1. α-quartz SiO2 (space group P3221), C on O's site next to C on Si's site, charge +1, spin 1/2, about C1 symmetry, nucleus: O with 1 C at 1.28 Å and 1 Si at 1.70 Å, 2.31 Å from the atom with the most spin: HSE06 PAW-sphere p spin population of the atom 0.040 electrons